Simulation summary

Q: What does r2SCAN+rVV10 give for Ba4Bi5As2 (P2/m, #10)?
A: The resistivity × MFP, worst axis is 39.1 ×10⁻¹⁶ Ω m².

Task: estimate the r2SCAN meta-GGA result for Zr2Pd3Au (P4mm, #99).
Answer: resistivity × MFP, worst axis 26.9 ×10⁻¹⁶ Ω m²

Q: What does r2SCAN meta-GGA give for Y3Ag2Zn2 (C2/m, #12)?
A: The resistivity × MFP, worst axis is 37.9 ×10⁻¹⁶ Ω m².

Task: estimate the r2SCAN meta-GGA result for Sc4Rh3Ge (Pmmm, #47).
Answer: resistivity × MFP, worst axis 17.9 ×10⁻¹⁶ Ω m²

Task: estimate the r2SCAN meta-GGA result for Y3PtAl3Sn2 (P-62m, #189).
Answer: resistivity × MFP, worst axis 33.1 ×10⁻¹⁶ Ω m²

Task: estimate the r2SCAN meta-GGA result for Sc3AsS (Pnma, #62).
Answer: resistivity × MFP, worst axis 65.1 ×10⁻¹⁶ Ω m²

Q: What does r2SCAN meta-GGA give for HfCu2Zn2 (Pmmn)?
A: The resistivity × MFP, worst axis is 23.2 ×10⁻¹⁶ Ω m².

Task: estimate the r2SCAN meta-GGA result for SrMg5Zn2 (Immm, #71).
Answer: resistivity × MFP, worst axis 14.4 ×10⁻¹⁶ Ω m²